First-principles data

Q: What does DFT (PBEsol) give for monoclinic ordered La₃AsSb₀.₅P₀.₅Bi (#12)?
A: The ΔHf is -1.31 eV atom⁻¹.

Q: What does PET-OMat-S (machine-learned potential) give for tetragonal Ge₃IrSr (#107)?
A: The ΔHf is -0.53 eV atom⁻¹.

Task: estimate the PET-OMat-S+D3(BJ) (machine-learned potential) result for orthorhombic Br₃InRb (#44).
Answer: ΔHf -1.43 eV atom⁻¹

Task: estimate the r2SCAN+D3(BJ) result for trigonal ordered ZrS₀.₅Se₀.₅Te (#156).
Answer: ΔHf -1.21 eV atom⁻¹

Q: What does r2SCAN meta-GGA give for Sr2HfSnO6 (C2/m)?
A: The ΔHf is -3.08 eV atom⁻¹.

Q: What does r2SCAN meta-GGA give for monoclinic AlBGaInP₄ (#6)?
A: The ΔHf is -0.29 eV atom⁻¹.

Task: estimate the optB86b-vdW result for IrCuAl4 (R-3m).
Answer: ΔHf -0.45 eV atom⁻¹

Task: estimate the DFT-LDA result for TiNb2CoIr2Al6 (Cmmm) (remark: doubtful: it includes the strain energy of another functional's geometry).
Answer: ΔHf -0.62 eV atom⁻¹

Q: What does MS-B86bl give for CsSnGaCl6 (P312)?
A: The ΔHf is -1.20 eV atom⁻¹.

Q: What does optB88-vdW give for orthorhombic Al₃AsPSb (#21) (remark: doubtful: it includes the strain energy of another functional's geometry)?
A: The ΔHf is -0.50 eV atom⁻¹.

Q: What does DFT-LDA give for CuAu2Zn (P4mm) (remark: doubtful: it includes the strain energy of another functional's geometry)?
A: The ΔHf is -0.10 eV atom⁻¹.

Q: What does PET-OMAD-S+D3(BJ) (machine-learned potential) give for HfZrS4 (P-3m1)?
A: The ΔHf is -1.71 eV atom⁻¹.